Calculated properties

[r2SCAN+D3(BJ)] Na₃BrI₂ (110) (space group I4/mmm), 15.7 Å film: EA = 1.78 eV